At the r2SCAN level, the (10-10) facet of ZrTi2N [P6_3/mmc, #194] shows a work function of 3.75 eV.